Computed values

Crystal; Space group; System; Theory; Result
H-phase Ti2AlC; -; (11-20)-oriented surface, 7.6 Å film; DFT-PBEsol; "mean nearest-neighbor separation 2.208 Å; film thickness (nucleus to nucleus) 5.967 Å; smallest interatomic separation 1.994 Å"
ordered Cd0.5Hg0.5Se; P3m1; (11-20)-oriented surface, 4.3 Å film; DFT-PBEsol; "mean nearest-neighbor separation 2.555 Å; film thickness (nucleus to nucleus) 2.606 Å; smallest interatomic separation 2.551 Å"
HfMoN2; P-6m2; (11-20)-oriented surface, 5.9 Å film; DFT-PBEsol; "mean nearest-neighbor separation 2.063 Å; film thickness (nucleus to nucleus) 4.523 Å; smallest interatomic separation 1.995 Å"
La2O2Bi2SeS3; -; sheet; DFT-PBE; "mean nearest-neighbor separation 2.559 Å; out-of-plane distance between the outermost atoms 11.53 Å; a-axis length 4.046 Å; avg. NN distance (S) 2.760 Å; avg. NN distance (Se) 2.641 Å"